compound; space group; system; method; remark; result
YNb2Pd9; No. 123; neutral niobium vacancy defect, calculated in a cell of 24 atoms; PBEsol; -; density of states within about 0.4 eV of the Fermi energy 0.422 states/eV per atom
HfZrCN; P3m1; -; PET-OMat-S (machine-learned potential); -; lowest zone-center optical phonon frequency (negative if imaginary) 101.4 1/cm
Pd14BiPbAs4; Cmmm; -; PBEsol; -; Pb–neighbour distance averaged over the 12 closest atoms 2.897 Å
CrRh2Ni5; No. 55; neutral nickel vacancy defect (site 3 of 3), calculated in a cell of 32 atoms; r2SCAN; doubtful: the cells may be in different spin or electronic states, so their differences needn't come from the stated change; total spin magnetic moment of the cell 20.65 μ_B
Cu2Al5; No. 139; -; HSE06; -; calculated energy band gap 0.00 eV
CsYCdBr6; P312; (11-20) surface, 10.7 Å film; SOGGA; -; VBM depth below vacuum 6.69 eV
Ca2CuO3; Immm; -; HSE06; -; density of states within about 0.4 eV of the Fermi energy 0.098 states/eV per atom
YAgS2; No. 113; -; r2SCAN; -; "hole eff. mass (directional harmonic avg.) 0.674 m_e; isotropic shear modulus μ (Hill approximation) 32.65 GPa; aggregate Young's modulus Y (VRH) 84.98 GPa; C11 111.2 GPa; C12 59.15 GPa; C13 50.73 GPa"